DFT results

Ag9 Ca2 Sr1 (space group C2/m, #12), neutral antisite calcium on the silver sublattice (site 1 of 3), 36-site supercell; HSE; near-Fermi-level density of states (DOS, window half-width ≈ 0.4 eV) 0.370 states/eV per atom
Ba1 Cu2 P2 (space group Cmme, #67), arsenic-for-phosphorus substitution (4-fold site), 1 out of 12; GGA-PBEsol (remark: doubtful: it relaxed to a cell whose proportions differ from the given one's by over 8%); near-Fermi-level density of states (DOS, window half-width ≈ 0.4 eV) 0.343 states/eV per atom
triclinic CuWO4, scandium-for-copper substitution, 1 out of 4; GGA-PBEsol (remark: not the ground state); near-Fermi-level density of states (DOS, window half-width ≈ 0.4 eV) 0.248 states/eV per atom; spin polarization near the Fermi level -72.75 %; net spin magnetic moment per cell 2 μ_B; largest on-site spin moment 0.478 μ_B
C1 Ge2 Si3 (space group Cm, #8), neutral silicon vacancy (site 3 of 3), 36-site supercell; GFN1-xTB (tight binding); near-Fermi-level density of states (DOS, window half-width ≈ 0.4 eV) 0.289 states/eV per atom